Computed values

transition-state theory on r²SCAN+rVV10 gives the reaction O-H* + MoO2Cl2 → O-MoO2Cl* + HCl at a full inhibitor layer of ethanol (bound by EtOH + OH* → C2H5O* + H2O; 3.4 per nm²), less one molecule per cell, on amorphous SiO2 surface bearing 4.1 OH groups per nm² (1.45 nm² cell, gas at 10 Pa) (remark: not checked against measurements; one patch of a glass that a learned potential made; the slab has a lower form; with estimated vibrations) a log10 of the net rate per site in s⁻¹, ignoring competing reactions (250 °C) of 0.4, a log10 of the net rate per site in s⁻¹, ignoring competing reactions (400 °C) of 0.2 and a log10 of the net rate per site in s⁻¹, ignoring competing reactions (550 °C) of 0.1.